Boltzmann equation in r2SCAN run on rhombohedral HgCd4S5 (R3m) finished: fractional contribution of intermode tunnelling to κph at T = 300 K from the phonon Boltzmann equation in r2SCAN = 4.63 %, κph anisotropy (most conductive over least conductive direction) at T = 300 K in r2SCAN = 2.22, r2SCAN phonon thermal conductivity κph in the direction of poorest heat conduction at 300 K = 1.42 W m-1 K-1, r2SCAN average phonon linewidth-to-frequency ratio at 300 K = 2.7 %, average κL at 300 K (BTE, r2SCAN) = 2.59 W m-1 K-1
r2SCAN+rVV10 run on tetragonal Ta5W3 (P4/mmm), (214) slab finished: E_vac − EF = 4.1 eV
r2SCAN run on Ir7Zn5B3 (Pmma) finished: magnetization M = 0.0 μB/atom
r2SCAN run on trigonal Co2Ga3 (P-3m1) finished: volume per atom = 13 Å3/atom
r2SCAN run on tetragonal Sc5Pt2Pb (I4/mcm), spin polarization neglected finished: bulk modulus K = 72 GPa
r2SCAN+rVV10 run on 1T-GeTe2 finished: shear modulus = 9 GPa, Young's modulus of elasticity = 25 GPa
HSE06 run on Ba5Ta4O15 (P-3m1) finished: calculated Eg = 4.5 eV; vs measured: band gap = 4.06 eV (undoped)
HSE06 run on LiAsO3 (R3c), no spin finished: calculated Eg^dir = 3.63 eV, mass per unit volume = 5.13 g/cm3; vs measured: LiAsO3 (C2/c): density = 3.66 g/cm³ (single crystal, pycnometry)